Simulation summary

According to ωB97M-V//ωB97X-D3(BJ), gaseous IF5 (name: iodine pentafluoride) has a F 2p component of the MO emptied upon vertical ionization of 66 %, an I 5s component of the MO emptied upon vertical ionization of 16 %, an I 5p component of the MO emptied upon vertical ionization of 16 % and an rms radius of the orbital vacated by ionization without geometry relaxation of 1.8 Å. According to DFT-HSE06, Mo replacing Hf in monoclinic HfO2 (M_tot = 2 μ_B at q = 0, M_tot = 3 μ_B at q = -1) has a mass-weighted lattice relaxation ΔQ between the 0 and -1 charge states of 3.05 amu^½ Å and a maximum atomic displacement between charge states 0 and -1 of 0.30 Å. At the DFT-HSE06 level, oxygen interstitial near the heterointerface of an amorphous Al2O3 film on amorphous InGaZnO4 (3.9 Å into the amorphous InGaZnO4 from interface 1, bonded to 1 Ga + 2 O at charge +2, bonded to 1 Ga + 2 In at charge -2) (remark: one site in one model; a metastable level; the glass itself may hold the carrier; this method missed its lab check) shows a -1/-2 CTL referenced to the VBM of amorphous Al2O3 of 1.30 eV and an E_CBM(a-Al2O3) − ε(-1/-2) of 4.14 eV. At the ωB97M-V/C-PCM//B3LYP-D4 level, the wet-etch step in which aqueous F⁻ breaks the Si-Ge bond of the SiGe cluster model SiH2(GeH3)-GeH3 (1 M etchant, 3 more waters treated explicitly, associative channel) (remark: this method missed its lab check; the change with temperature is unreliable; ωB97M-V's barriers for Ge and SiGe are far above those from measured etch rates) shows a log10 of the Eyring rate constant per bond (s⁻¹) at 80 °C and 1 M etchant of 1.1. According to ωB97M-V/SMD//B3LYP-D4, the first transition state in the aqueous cleavage of the Si-N bond of Si(CH3)2(NH2)-NHSiH3 (a cluster model of SiCN) by acid hydrolysis with H3O⁺ (3 further explicit waters, etchant at 1 mol/L, associative path; at this point: Si-O forms and 2 H transfers) has a Si-N WBO (bond to leaving group) of 0.78, an IAO charge on the central Si atom of 1.58 e, a charge of the departing N atom in the intrinsic atomic orbital basis of -1.17 e and a Wiberg bond order of the Si–O bond being formed of 0.51. According to r2SCAN+rVV10//rev-vdW-DF2, WOCl2 adsorbed on Si-terminated tetragonal WSi2(112) (remark: the same calculation in rev-vdW-DF2 missed its lab check on binding energies; may be bound too weakly, as this method favours another spin; some starts fell apart, so it may be short-lived) has a ΔG of adsorption at 200 °C and a pressure of 10 Pa, harmonic adsorbate model of -2.89 eV, a ΔG of adsorption at 300 °C and a pressure of 10 Pa, harmonic adsorbate model of -2.59 eV and a ΔG of adsorption at 400 °C and a pressure of 10 Pa, harmonic adsorbate model of -2.29 eV. According to RPBE//rev-vdW-DF2, atomic Cl on the mixed Ni/Si-terminated NiSi(111) surface (remark: the same calculation in rev-vdW-DF2 missed its lab check on binding energies) has a ΔG of adsorption at 200 °C and a pressure of 10 Pa, harmonic adsorbate model of -2.46 eV, a ΔG of adsorption at 300 °C and a pressure of 10 Pa, harmonic adsorbate model of -2.26 eV and a ΔG of adsorption at 400 °C and a pressure of 10 Pa, harmonic adsorbate model of -2.06 eV. According to r2SCAN+rVV10 on rev-vdW-DF2 geometries, an ordered monolayer of the phosphonic acid C11H25O3P (R-PO(OH)2 → RPO3H* + H*, R = undecyl, H* on a surface anion) on clean (001) surface of monoclinic WO3 (packing density 3.69 molecules/nm², 2 per supercell) (remark: not checked against measurements; protons moved, so the layer isn't quite the equation's product) has a reaction energy per molecule relative to the uncoated surface and gas-phase molecules (negative = favorable) of -2.89 eV. At the HSE06-D3(BJ)//r2SCAN+rVV10 with a ωB97M-V cluster correction level, the etch step (*O)3SiF + HF(g) + H2O(g) → (*O)2SiF2 + *OH + H2O(g) (HF breaking the Si-O back bond, with H2O as the proton's relay) on amorphous SiO2 with 1.4 free OH per nm² (at the Si that starts bonded to F at 1.58, O at 1.62, O at 1.64 and O at 1.66 Å, whose 1.66 Å bond breaks, 1.45 nm² cell) (remark: not checked against measurements; a lower adsorbed state, with the proton already passed, may exist; one patch of a glass that a learned potential made; one site of one small amorphous model; the surface is metastable, as it has a lower form) shows an energy change on co-adsorbing the two unreacted molecules (negative means bound) of -1.01 eV. According to PBEsol on HSE06 geometries, Na replacing Ga in GaN (charge +1, spin 3/2, about C3v symmetry, nucleus: Ga with 4 N at 1.94 to 1.95 Å, 3.45 Å from the atom with the most spin, mean of 3 alike) has a spin density integrated over the atom's Voronoi cell of -0.001 electrons. According to HSE06-D3(BJ)//r2SCAN+rVV10, the etch step (*N)2SiF2 + HF(g) → (*N)SiF3 + *NH (HF breaking the Si-N back bond; once the site has reacted with 1 HF) on amorphous Si3N4 surface bearing 4.3 fluorine atoms and 4.3 NH groups per square nanometer (1.16 nm² slab cell, reaction at the Si with starting bonds of 1.58 and 1.58 Å to F and 1.72 and 1.74 Å to N, of which the 1.72 Å one is cleaved) (remark: its edge-sharing tetrahedra may be unusually reactive; one patch of a glass that a learned potential made; one site of one small amorphous model; the surface is metastable, as it has a lower form) has a calculated band gap of the thin slab with adsorbed products, including surface states of 5.08 eV. At the transition-state theory on r2SCAN+rVV10 level, the reaction Si-CH3 + H2O → Si-OH + CH4 of one molecule with one Si-CH3 bond in non-crystalline SiC hydrogenated to 42 at.% H (cell formula Si40C44H60) (a single bond of length 1.85 Å selected for low TS energy, target Si bound to 4 C, departing C bound to 3 H plus 1 Si at 105°, 111° and 116° from the bond) (remark: not checked against measurements; the glass is a bond-switching model; may be several orders of magnitude too high; no tunnelling or back reaction) shows a log10 of the reaction rate constant k in s⁻¹ at 25 °C, starting from the molecular precursor state beside the bond of -22.3 and a log10(r/s⁻¹) for the per-bond rate r at 25 °C and an equilibrium gas pressure of 1 bar of -22.4. At the r2SCAN on r2SCAN+rVV10 geometries level, a C atom (in CF; bonded to F, and to 4 Mo of the surface) of reacted CF2 (split into CF (on Mo) and F (on Mo)) on clean Mo(110) surface (adsorbed at an areal density of 0.89/nm²) (remark: other products may be lower) shows a ground-state q_Bader(C) of -0.33 e, a final-state partial charge on C from Bader analysis, including the charge of the core hole of -0.69 e and a change in adsorbate Bader electron population from the ground state to the core-hole state (overestimates electron transfer) of 1.08. At the DFT-HSE06 level, Hf adatom on a freestanding InSe monolayer (remark: the same atoms are lower as another defect; such values missed their lab check) shows a (0/1+) level relative to the valence band maximum of 0.75 eV, a (0/1+) level's depth below the conduction band minimum of 1.51 eV and a (+1/0) charge transition level relative to the vacuum level of -5.68 eV. According to HSE06-D3(BJ)//r2SCAN+rVV10, the reaction [C2H3O2]* + MoCl5 → Cl* + [C2H3O2]MoCl4* at a full inhibitor layer of acetic acid (bound by AcOH + OH* → C2H3O2* + H2O; 5.7 per nm²) on wz-CoO(0001) with 5.7 bridging OH nm⁻², as a model of the native oxide on cobalt (1.40 nm² supercell) (remark: not checked against measurements; from a constrained structure, not a true saddle; its electronic state is in doubt; the adsorbed precursor is ionized, so this holds only at about one per cell) has an activation barrier from the adsorbed state of 0.85 eV. According to binary-encounter-Bethe (BEB) theory on Hartree-Fock orbitals with an ωB97M-V threshold, gaseous RuCl2Br (name: bromodichlororuthenium) (remark: not checked against measurements; Hartree-Fock's electronic state may differ from DFT's) has a total electron impact ionisation cross-section at 10 eV of 0.0196 Å², a total electron impact ionisation cross-section at 12 eV of 0.245 Å², a total electron impact ionisation cross-section at 15 eV of 1.78 Å², a total electron impact ionisation cross-section at 20 eV of 5.16 Å², a total electron impact ionisation cross-section at 30 eV of 9.58 Å² and a total electron impact ionisation cross-section at 50 eV of 13.1 Å².